{"compound": "amorphous Zn35Sn23Ga22In20 oxide", "method": "r2SCAN meta-GGA", "remark": "a learned potential made the glass", "static dielectric constant": 15.2}
{"compound": "amorphous Si95La5 oxide", "method": "r2SCAN+rVV10", "remark": "a learned potential made the glass", "density [g/cm³]": 2.380, "Young's modulus [GPa]": 62.6, "mean coordination of the cations": 4.06, "mean bond length [Å]": 1.668, "formation energy [eV/atom]": -3.00}
{"compound": "amorphous Ti67Nb18Si15 oxide", "method": "r2SCAN+rVV10", "remark": "a learned potential made the glass", "density [g/cm³]": 3.751, "Young's modulus [GPa]": 96.9, "mean coordination of the cations": 5.26, "mean bond length [Å]": 1.891, "formation energy [eV/atom]": -3.14}
{"compound": "amorphous Hf0.72Y0.28O1.86", "method": "r2SCAN meta-GGA", "remark": "a learned potential made the glass", "static dielectric constant": 19.2}